DFT results

When HfV₈MoW₂ (P3m1) is calculated with DFT-LDA, the computed electronic band gap is 0.00 eV.

When CdSe (Pmmn) is calculated with DFT (r2SCAN), the length of lattice vector a is 4.349 Å, the unit-cell edge length b is 13.44 Å and the unit-cell edge length c is 6.445 Å.